Formula  Functional  Interface energy [J/m²]
interface between C49-TiSi2 and InGaAs2(001)  DFT-r2SCAN  0.437
interface between PdCoO2 and CdSe(0001)  DFT-r2SCAN  -1.26
interface between Gd3Si5 and InGaAs2(110)  DFT-r2SCAN  -0.166
interface between Ti5Si3 and CdS(0001)  DFT-r2SCAN  -0.374
interface between K and GaP(001)  DFT-r2SCAN  0.0165
IrGe on CdSe(10-10)  DFT-r2SCAN  1.05
Sb on In2AsP(001)  DFT-r2SCAN  0.450
interface between MoSi2 and ZnS(001)  DFT-r2SCAN  2.01
interface between Hf and BAs(001)  DFT-r2SCAN  -0.394
ErSi on BAs(110)  DFT-r2SCAN  -0.127
interface between α-FeSi2 and ZnS(110)  DFT-r2SCAN  1.86
interface between NiGe and Ge(110)  DFT-r2SCAN  1.05
NbSi2 on CdSe(000-1)  DFT-r2SCAN  1.52
Yb3Ge5 on Si(111)  DFT-r2SCAN  0.123
interface between Au and CdTe(001)  DFT-r2SCAN  0.688
interface between Cd and SiGe(001)  DFT-r2SCAN  0.653